DFT results

RPBE at r²SCAN's lattice gives substitutional Hf on the Si site complexed with a Si antisite on the N site in beta-silicon nitride (charge +4, Cs symmetry, local vibrational mode: the 3rd highest of 4 found about its light atoms, mostly of atoms other than the defect's Si, in a phonon gap) (remark: its lab check passed, but had no case like this; further local modes may be missing; may lie within the host's longitudinal optical band) a harmonic wavenumber of 767 cm-1. r²SCAN predicts that an O atom (bonded to 1 In and 3 Zn; 3.49 Å from the defect) at interstitial H (charge -1; as a hydroxyl; nearest metals Zn at 2.3 Å, Zn at 2.4 Å, Zn at 2.5 Å, Zn at 2.7 Å and Zn at 2.9 Å) in amorphous In-Zn oxide (In:Zn = 1:3) (remark: such values missed their lab check; a learned potential made the glass; it may ionize in a larger cell; metals trap two of the electrons, and in HSE06 such forms are almost never as stable as charge +1; includes a lasting rearrangement of the glass) has a quadrupole coupling C_Q of ¹⁷O of 2.43 MHz and a field-gradient asymmetry η of 0.66. r²SCAN+rVV10 predicts that TMCS adsorbed on a bare RuO2(110) surface (non-dissociative adsorption, θ = 0.85 nm⁻²) (remark: the slab's magnetism is unchecked; the slab's magnetism is probably much exaggerated; at best metastable, as a reacted form is lower in r2SCAN+rVV10) has a shortest bond from adsorbate Cl to surface Ru of 2.54 Å, a largest change in Si-Cl bond length on adsorption of 0.054 Å, a largest change in C-H bond length on adsorption of 0.013 Å and a largest change in Si-C bond length on adsorption of -0.013 Å. HSE06 gives substitutional Mn on the Ga site in zinc-blende gallium(III) arsenide (μ_tot(q = 0) = 4 μB, μ_tot(q = -1) = 5 μB) (remark: depends on the cell's size; from an extrapolated curve; such barriers missed their lab check, and real ones can be far lower) a classical capture barrier from the configuration-coordinate curves (hole capture at charge -1) of 0.06 eV. r²SCAN+rVV10//rev-vdW-DF2 gives the surface step CH3CO(ads) → CH3C(ads) + O(ads) on CsCl-structured RuSi(110) with mixed Ru/Si termination (remark: not checked against measurements) a reaction energy (each species adsorbed separately) of -0.33 eV. PBEsol gives randomly placed interstitial N atoms in NiSi (space group Pnma) (3.1 per 100 lattice sites) (remark: a cell changed shape, which a film might not allow) a root-mean-square displacement of the atoms from their lattice sites of 0.12 Å, a largest principal strain against the perfect crystal at equal volume (in any cell, uncertain by up to 2 points) of 4.6 %, a mean number of Si neighbors of an interstitial of 2 and a mean number of Ni neighbors of an interstitial of 3. r²SCAN+rVV10 predicts that the reaction Si-O + H2O → Si-OH + H-O of one molecule with one Si-O bond in organosilicate glass (SiCOH) with one methyl group to each Si (modelled as Si22C22O33H66) (at one 1.65 Å bond picked for a low transition state and for a low product, with the attacked Si bonded to 3 O and 1 C, and the leaving O to 2 Si at an angle of 128° to the bond) (remark: this method missed its lab check on reaction energies; the glass is a bond-switching model) has a free energy of reaction (each gas at 1 bar, 25 °C) of -0.04 eV, a free energy of reaction (each gas at 1 bar, 400 °C) of 0.56 eV and a free energy of reaction (each gas at 1 bar, 900 °C) of 1.32 eV. r²SCAN + harmonic transition-state theory predicts that P migration by the interstitial mechanism in CuAl2 (space group I4/mcm) (in the fastest direction, along [001]) (remark: not checked against measurements; most of the impurity would be trapped at vacancies, so a measured diffusivity would be lower) has a log10 of the diffusivity in m²/s (100 °C) of -12.8, a log10 of the diffusivity in m²/s (400 °C) of -10.1, a log10 of the diffusivity in m²/s (800 °C) of -8.8, an activation energy of diffusion (Arrhenius slope at 400 °C) of 0.45 eV and a log10 of the diffusion prefactor D0 in m²/s (400 °C) of -6.7. optB88-vdW//r²SCAN+rVV10 predicts that Mo(CO)6 adsorbed on a full inhibitor layer of acetylacetone (enol) (bound by Hacac + OH* → C5H7O2* + H2O; 3.6 per nm²) on amorphous Al2O3 with 7.2 OH per 100 Å² of surface (supercell area of 1.11 nm²) (remark: not checked against measurements; one patch of a glass that a learned potential made; the slab has a lower form) has a molecular adsorption energy (negative if bound) of -0.67 eV. LDA predicts that monoclinic Hf0.5Zr0.5O2, space group P21/c, with Ti substituted on 9.38% of the cation sublattice (unstressed, disorder represented by a single Zr15Hf14Ti3O64 quasirandom cell) (remark: not checked against measurements) has a mean optical permittivity of 5.35. a collision-limit estimate on r²SCAN-D4//PBE0-D3(BJ) predicts that the gas-phase reaction SeMe(NiPr2) → SeMe + NiPr2 (remark: not checked against measurements) has a log10 of an upper bound on the high-pressure rate constant in s⁻¹ (200 °C) of 0.5, a log10 of an upper bound on the high-pressure rate constant in s⁻¹ (300 °C) of 3.8 and a log10 of an upper bound on the high-pressure rate constant in s⁻¹ (400 °C) of 6.1. r²SCAN predicts that an O atom (bonded to 1 Ga and 2 Zn; 3.08 Å from the defect) at an O vacancy holding two H (charge 0; as two H on metals; the missing O was bonded to 1 In, 1 Ga and 1 Zn; nearest metals Zn at 2.6 Å, In at 2.6 Å, Ga at 2.7 Å, Zn at 2.9 Å and Zn at 3.2 Å) in amorphous InGaZnO4 of low density (5.53 g/cm³) (remark: such values missed their lab check; a learned potential made the glass) has a quadrupole coupling C_Q of ¹⁷O of 4.40 MHz and a field-gradient asymmetry η of 0.21.